Simulation summary

YScSi2O7 [C2] by DFT (PBEsol) → calculated lowest direct band-gap energy E_dir 4.777 eV